DFT results

pyrochlore Ca2O7Ru2, Lu-for-Ca substitution (LuCa), 1 in 8
functional: DFT (r2SCAN)
lattice parameter a: 10.15 angstrom
average bond length at the dopant site (2 nearest neighbors): 2.119 angstrom
ΔV_atom/V_atom: -0.441 %